DFT results

1. CaScZn4 in Pmmm, +2% biaxial strain in the (001) plane: DFT (LDA) density of states within about 0.2 eV of the Fermi energy 0.604 states/eV per atom, total energy per atom referenced to zero strain 5.793 meV atom⁻¹, average in-plane normal stress (+ tensile, − compressive) 2.646 GPa
2. MoP2 in C2/m, -3% (001) biaxial strain: DFT (r2SCAN) (remark: doubtful: the average over energy may be far from the value at the Fermi level itself, and can even change the other way) density of states within about 0.2 eV of the Fermi energy 0.182 states/eV per atom
3. ScPdSn in F-43m, on the lattice of ScNiSn: DFT-PBEsol density of states within about 0.2 eV of the Fermi energy 0.890 states/eV per atom, mean carrier speed at the Fermi energy 3.462 10⁵ m/s
4. WCu2Br6 in R-3: DFT (LDA) (remark: doubtful: a missing or small moment may come from starting with too little spin, or none) density of states within about 0.2 eV of the Fermi energy 0.989 states/eV per atom, maximum spin magnetic moment on a single atom 0.000 μ_B
5. CuCa2O3 in Immm: r²SCAN+rVV10 density of states within about 0.2 eV of the Fermi energy 0.114 states/eV per atom
6. V3B4 in Immm: WC density of states within about 0.2 eV of the Fermi energy 0.408 states/eV per atom
7. Hf2CB in P4/nmm: LAK density of states within about 0.2 eV of the Fermi energy 0.329 states/eV per atom
8. AlPdNb in I4mm, in the unit cell of NbPdGa: DFT (r2SCAN) density of states within about 0.2 eV of the Fermi energy 0.332 states/eV per atom, mean carrier speed at the Fermi energy 5.304 10⁵ m/s, direction-averaged ωp 4.291 eV, ħω_p,ab 4.557 eV, intraband plasma frequency ωp (E ∥ c) 3.702 eV, direction-averaged ρλ 16.20 10⁻¹⁶ Ω m²